Calculated properties

With r2SCAN, we obtain for the Mn interstitial (Mn_{i}) in sinoite (disilicon dinitride oxide) (in the lowest form on its migration path) (remark: not checked against measurements) a relaxation volume ΔV_rel of the +2 charge state, Fermi energy at the valence band edge of -10.0 Å³ and a defect relaxation volume in charge state +2 at E_F = E_CBM of 11.3 Å³.
Calculations on Y3Pd4 (R-3) (r2SCAN structure) with LAK yield a ballistic conductance per unit area across the (0001) plane of 0.305 ×10¹⁵ S/m², a ballistic conductance per unit area across the (10-10) plane of 0.287 ×10¹⁵ S/m², a ballistic conductance per unit area across the (11-20) plane of 0.287 ×10¹⁵ S/m² and a ballistic conductance per unit area across the (10-11) plane of 0.298 ×10¹⁵ S/m².
With rev-vdW-DF2, we obtain for the loss of one Cl atom from adsorbed BHCl2 to the Mo(110) surface, leaving BHCl* and Cl* a breaking Cl-B bond distance at the TS of 2.17 Å, a ν_imag of the transition state (magnitude, slab frozen) of 157 cm⁻¹, a transition-state net Bader charge of the adsorbate of -0.95 e and a zero-point vibrational energy correction to the forward reaction barrier of -0.03 eV.
With ωB97M-V//ωB97X-D3(BJ), we obtain for the electron-induced loss of a singly charged oxygen cation from gas-phase SbOBr leaving neutral SbBr and 2 free electrons (remark: not checked against measurements) an E_th (thermochemical, 0 K) of 18.06 eV.
With a collision-limit estimate on CCSD(T)//PBE0-D3(BJ) with Lindemann falloff, we obtain for the gas-phase reaction AlBr → Al + Br (remark: not checked against measurements) a log10(k_max / s⁻¹) at 300 °C in 100 Pa N2, with k_max an upper bound on the rate constant of -32.2.
With rev-vdW-DF2 with HSE06 band edges, we obtain for N at the O position (NO) in anatase titanium(IV) oxide (with the pure elements as reservoirs) (remark: not checked against measurements) a formation energy with the Fermi level at midgap of 4.39 eV and a stable charge state q at midgap E_F of 4 e.
With scalar-relativistic r2SCAN, we obtain for a single gas-phase pair of neutral O and Na atoms (lowest electronic state found, relative to the separate atoms) (remark: not checked against measurements) a V(r = 0.3 Å) of 945.5 eV, a V(r = 0.35 Å) of 656.2 eV, a V(r = 0.4 Å) of 462.5 eV, a V(r = 0.45 Å) of 330.5 eV, a V(r = 0.5 Å) of 239.4 eV and a V(r = 0.6 Å) of 131.1 eV.
With LAK on r2SCAN geometries, we obtain for a Zn atom (bonded to 4 O; 3.70 Å from the defect) at an O vacancy holding one H (charge -1; as H on metal; the missing O was bonded to 3 Ga; nearest metals Ga at 1.8 Å, Ga at 1.9 Å, Ga at 2.3 Å, Zn at 3.1 Å and Zn at 3.2 Å) in amorphous Ga-Zn-O with Ga:Zn = 1:1 (remark: such values missed their lab check; a learned potential made the glass; metals trap two of the electrons, and in HSE06 such forms are almost never as stable as charge +1) a nuclear quadrupole coupling constant C_Q of ⁶⁷Zn of 22.7 MHz.